- an isolated pair of neutral Ne and K atoms, lowest electronic state found, relative to the separate atoms: scalar-relativistic CCSD(T) (remark: not checked against measurements) interaction energy (2.6 Å apart) 0.151 eV, interaction energy (2.8 Å apart) 0.098 eV, interaction energy (3 Å apart) 0.070 eV
- an isolated pair of neutral B and Pt atoms, lowest electronic state found, relative to the separate atoms: scalar-relativistic MP2 (remark: not checked against measurements) interaction energy (0.5 Å apart) 612.2 eV, interaction energy (0.6 Å apart) 344.9 eV, interaction energy (0.7 Å apart) 200.6 eV
- isolated system of one neutral boron atom and one neutral chlorine atom, lowest electronic state found, relative to the separated-atom limit: scalar-relativistic PBE0 (remark: not checked against measurements) interaction energy (1.3 Å apart) -1.038 eV, interaction energy (1.4 Å apart) -3.330 eV
- an isolated pair of neutral La and Pt atoms, lowest electronic state found, relative to the separate atoms: scalar-relativistic r2SCAN (remark: not checked against measurements) interaction energy (0.9 Å apart) 535.3 eV, interaction energy (1 Å apart) 328.4 eV, interaction energy (1.1 Å apart) 201.4 eV
- isolated system of one neutral manganese atom and one neutral iridium atom, lowest electronic state found, relative to the separated-atom limit: scalar-relativistic ωB97M-V (remark: not checked against measurements; lacks spin-orbit coupling, which matters here) interaction energy (1 Å apart) 137.8 eV, interaction energy (1.1 Å apart) 82.42 eV, interaction energy (1.2 Å apart) 48.59 eV, interaction energy (1.3 Å apart) 28.37 eV, interaction energy (1.4 Å apart) 16.45 eV, interaction energy (1.5 Å apart) 9.526 eV
- an isolated pair of neutral Li and Co atoms, lowest electronic state found, relative to the separate atoms: scalar-relativistic ωB97M-V (remark: not checked against measurements) interaction energy (1.3 Å apart) 3.466 eV, interaction energy (1.4 Å apart) 2.206 eV, interaction energy (1.5 Å apart) 1.260 eV, interaction energy (1.6 Å apart) 0.531 eV, interaction energy (1.8 Å apart) -0.446 eV, interaction energy (2 Å apart) -0.966 eV
- isolated system of one neutral hydrogen atom and one neutral antimony atom, lowest electronic state found, relative to the separated-atom limit: scalar-relativistic Hartree-Fock (remark: not checked against measurements) interaction energy (1.2 Å apart) 2.600 eV, interaction energy (1.3 Å apart) 0.656 eV, interaction energy (1.4 Å apart) -0.531 eV
- isolated system of one neutral scandium atom and one neutral silver atom, lowest electronic state found, relative to the separated-atom limit: scalar-relativistic CCSD(T) (remark: not checked against measurements) interaction energy (0.3 Å apart) 6736.4 eV, interaction energy (0.35 Å apart) 4524.8 eV, interaction energy (0.4 Å apart) 3168.7 eV, interaction energy (0.45 Å apart) 2290.1 eV, interaction energy (0.5 Å apart) 1697.9 eV, interaction energy (0.6 Å apart) 980.1 eV
- isolated system of one neutral cadmium atom and one neutral tantalum atom, lowest electronic state found, relative to the separated-atom limit: scalar-relativistic ωB97M-V (remark: not checked against measurements; lacks spin-orbit coupling, which matters here) interaction energy (1.8 Å apart) 10.37 eV, interaction energy (2 Å apart) 4.970 eV, interaction energy (2.2 Å apart) 2.142 eV, interaction energy (2.4 Å apart) 0.787 eV, interaction energy (2.6 Å apart) 0.170 eV, interaction energy (2.8 Å apart) -0.089 eV
- an isolated pair of neutral Ni and Mo atoms, lowest electronic state found, relative to the separate atoms: scalar-relativistic r2SCAN (remark: not checked against measurements) interaction energy (0.25 Å apart) 11869.7 eV, interaction energy (0.3 Å apart) 7604.7 eV, interaction energy (0.35 Å apart) 5099.0 eV, interaction energy (0.4 Å apart) 3546.2 eV, interaction energy (0.45 Å apart) 2523.3 eV, interaction energy (0.5 Å apart) 1846.2 eV
- isolated system of one neutral sodium atom and one neutral titanium atom, lowest electronic state found, relative to the separated-atom limit: scalar-relativistic PBE0 (remark: not checked against measurements) interaction energy (0.9 Å apart) 86.01 eV, interaction energy (1 Å apart) 58.84 eV, interaction energy (1.1 Å apart) 39.32 eV, interaction energy (1.2 Å apart) 26.10 eV, interaction energy (1.3 Å apart) 17.18 eV, interaction energy (1.4 Å apart) 11.35 eV
- isolated system of one neutral molybdenum atom and one neutral hafnium atom, lowest electronic state found, relative to the separated-atom limit: scalar-relativistic Hartree-Fock (remark: not checked against measurements) interaction energy (0.8 Å apart) 598.9 eV, interaction energy (0.9 Å apart) 357.4 eV, interaction energy (1 Å apart) 216.0 eV
- isolated system of one neutral technetium atom and one neutral tin atom, lowest electronic state found, relative to the separated-atom limit: scalar-relativistic MP2 (remark: not checked against measurements) interaction energy (1 Å apart) 238.6 eV, interaction energy (1.1 Å apart) 156.7 eV, interaction energy (1.2 Å apart) 103.4 eV, interaction energy (1.3 Å apart) 68.11 eV, interaction energy (1.5 Å apart) 29.75 eV, interaction energy (1.6 Å apart) 18.96 eV
- an isolated pair of neutral Cr and Zn atoms, lowest electronic state found, relative to the separate atoms: scalar-relativistic r2SCAN (remark: not checked against measurements) interaction energy (2 Å apart) 1.014 eV, interaction energy (2.2 Å apart) 0.080 eV, interaction energy (2.4 Å apart) -0.303 eV
- an isolated pair of neutral Be and Ar atoms, lowest electronic state found, relative to the separate atoms: scalar-relativistic LDA (remark: not checked against measurements) interaction energy (0.07 Å apart) 9328.8 eV, interaction energy (0.1 Å apart) 5545.4 eV, interaction energy (0.125 Å apart) 3912.3 eV, interaction energy (0.15 Å apart) 2907.5 eV, interaction energy (0.2 Å apart) 1780.8 eV, interaction energy (0.25 Å apart) 1176.2 eV
- isolated system of one neutral ruthenium atom and one neutral rhenium atom, lowest electronic state found, relative to the separated-atom limit: scalar-relativistic r2SCAN (remark: not checked against measurements; lacks spin-orbit coupling, which matters here) interaction energy (1.1 Å apart) 135.2 eV, interaction energy (1.2 Å apart) 79.56 eV, interaction energy (1.3 Å apart) 45.54 eV, interaction energy (1.4 Å apart) 24.75 eV, interaction energy (1.5 Å apart) 12.21 eV, interaction energy (1.6 Å apart) 4.823 eV
- isolated system of one neutral nickel atom and one neutral cesium atom, lowest electronic state found, relative to the separated-atom limit: scalar-relativistic PBE0 (remark: not checked against measurements) interaction energy (0.7 Å apart) 709.2 eV, interaction energy (0.8 Å apart) 425.1 eV, interaction energy (0.9 Å apart) 254.6 eV, interaction energy (1 Å apart) 154.0 eV, interaction energy (1.1 Å apart) 94.70 eV, interaction energy (1.2 Å apart) 59.05 eV
- isolated system of one neutral rhenium atom and one neutral platinum atom, lowest electronic state found, relative to the separated-atom limit: scalar-relativistic Hartree-Fock (remark: not checked against measurements) interaction energy (1 Å apart) 307.2 eV
- isolated system of one neutral copper atom and one neutral selenium atom, lowest electronic state found, relative to the separated-atom limit: scalar-relativistic LDA (remark: not checked against measurements) interaction energy (1.2 Å apart) 34.28 eV, interaction energy (1.3 Å apart) 19.84 eV, interaction energy (1.4 Å apart) 10.71 eV, interaction energy (1.5 Å apart) 4.888 eV, interaction energy (1.6 Å apart) 1.205 eV, interaction energy (1.8 Å apart) -2.435 eV
- isolated system of one neutral carbon atom and one neutral antimony atom, lowest electronic state found, relative to the separated-atom limit: scalar-relativistic CCSD(T) (remark: not checked against measurements) interaction energy (1.1 Å apart) 34.64 eV, interaction energy (1.2 Å apart) 20.54 eV, interaction energy (1.3 Å apart) 11.05 eV, interaction energy (1.4 Å apart) 4.839 eV, interaction energy (1.5 Å apart) 0.953 eV, interaction energy (1.6 Å apart) -1.340 eV
- an isolated pair of neutral Rh and Bi atoms, lowest electronic state found, relative to the separate atoms: scalar-relativistic LDA (remark: not checked against measurements) interaction energy (0.4 Å apart) 8291.8 eV, interaction energy (0.45 Å apart) 5795.9 eV, interaction energy (0.5 Å apart) 4184.3 eV, interaction energy (0.6 Å apart) 2338.1 eV, interaction energy (0.7 Å apart) 1353.6 eV, interaction energy (0.8 Å apart) 801.6 eV
- isolated system of one neutral hydrogen atom and one neutral osmium atom, lowest electronic state found, relative to the separated-atom limit: scalar-relativistic PBE0 (remark: not checked against measurements) interaction energy (0.3 Å apart) 508.7 eV, interaction energy (0.35 Å apart) 350.1 eV, interaction energy (0.4 Å apart) 248.4 eV
- isolated system of one neutral phosphorus atom and one neutral iodine atom, lowest electronic state found, relative to the separated-atom limit: scalar-relativistic PBE0 (remark: not checked against measurements) interaction energy (0.25 Å apart) 8368.9 eV, interaction energy (0.3 Å apart) 5588.4 eV, interaction energy (0.35 Å apart) 3834.0 eV, interaction energy (0.4 Å apart) 2693.2 eV, interaction energy (0.45 Å apart) 1953.9 eV, interaction energy (0.5 Å apart) 1461.1 eV
- isolated system of one neutral krypton atom and one neutral lanthanum atom, lowest electronic state found, relative to the separated-atom limit: scalar-relativistic Hartree-Fock (remark: not checked against measurements) interaction energy (0.8 Å apart) 604.2 eV, interaction energy (0.9 Å apart) 390.6 eV, interaction energy (1 Å apart) 265.5 eV, interaction energy (1.1 Å apart) 186.0 eV, interaction energy (1.2 Å apart) 132.2 eV, interaction energy (1.3 Å apart) 94.45 eV